{"formula": "Al₅N₂As₃", "sg": "No. 119", "xc": "r²SCAN", "density [g/cm³]": 3.838, "mean distance to the nearest neighbour [Å]": 2.196, "lattice constant a [Å]": 3.684, "lattice constant c [Å]": 24.72, "mean distance from the Al site to its first shell of neighbours [Å]": 2.200}
{"formula": "Ba4CuPdO6", "sg": "C2/m", "xc": "r²SCAN", "density [g/cm³]": 6.543, "mean distance to the nearest neighbour [Å]": 2.218, "lattice constant a [Å]": 5.599, "lattice constant b [Å]": 13.22, "lattice constant c [Å]": 5.602, "β of the conventional cell [°]": 93.80}
{"formula": "AgScGeO₄", "sg": "No. 82", "xc": "r²SCAN", "density [g/cm³]": 4.216, "mean distance to the nearest neighbour [Å]": 1.876, "lattice constant a [Å]": 5.255, "lattice constant c [Å]": 8.256, "mean distance from the Sc site to its 4 nearest neighbours [Å]": 1.980}
{"formula": "CuIn₄", "sg": "No. 221", "xc": "r²SCAN", "density [g/cm³]": 6.663, "mean distance to the nearest neighbour [Å]": 2.745, "lattice constant a [Å]": 5.070, "mean distance from the Cu site to its 6 nearest neighbours [Å]": 2.535}